Calculated properties

Mn2AlSi (I4/mmm); DFT-r2SCAN; worst-axis ρ_0λ 15.6 ×10⁻¹⁶ Ω m²
O10Sr4Tc3 (I4/mmm); r2SCAN shifted to the HSE06 gap; static index of refraction (electronic only) 2.38; electronic dielectric constant 5.64; refractive index at a wavelength of 589 nm 2.55; zero-frequency electronic birefringence Δn(0) 0.080; optical anisotropy Δn (589 nm) 0.131; V-number 8.4
Ag2Zn4Zr3 (P-3m1); DFT-r2SCAN; imaginary part of the interband dielectric function at 0.5 eV 59; imaginary part of the interband dielectric function at 0.75 eV 46; imaginary part of the interband dielectric function at 1 eV 36; imaginary part of the interband dielectric function at 1.25 eV 35; imaginary part of the interband dielectric function at 1.5 eV 27; imaginary part of the interband dielectric function at 2 eV 20
TiTa8Nb2 (C2/m); DFT-r2SCAN; worst-axis ρ_0λ 10.4 ×10⁻¹⁶ Ω m²
P3S2SeY6 (C2/m); DFT-r2SCAN; shortest Y–P distance 2.75 angstrom; shortest Y–S distance 2.85 angstrom; shortest Y–Se distance 2.90 angstrom
Ge4IrPd3 (Pm); DFT-r2SCAN; DOS at E_F with SOC 0.24 per eV per atom
Ag3Cl8Sn (C222); r2SCAN+rVV10; shortest Sn–Cl distance 2.44 angstrom; shortest Ag–Cl distance 2.53 angstrom
O8Sc2V3 (P-1); r2SCAN+U; second-order elastic constant C11 288 GPa; second-order elastic constant C12 123 GPa; second-order elastic constant C13 129 GPa; second-order elastic constant C22 314 GPa; second-order elastic constant C23 121 GPa; second-order elastic constant C33 356 GPa